Calculated properties

PBEsol on HSE06 geometries predicts that a nearest-neighbor C(N)–Be(B) pair in h-boron nitride in P63/mmc (at the measured lattice, charge 0, spin 1, about C2v symmetry, nucleus: B with 2 N at 1.42 to 1.44 Å and 1 C at 1.50 Å, 1.5 Å from the atom with the most spin, mean of 2 alike) (remark: the ground state is unsure) has an isotropic ¹¹B hyperfine coupling a of -6.97 MHz, an axial ¹¹B hyperfine coupling b (A∥ = a + 2b) of 3.15 MHz, a quadrupole coupling eQVzz/h of ¹¹B of 3.56 MHz and a net spin on the atom (in its Voronoi cell) of 0.056 electrons.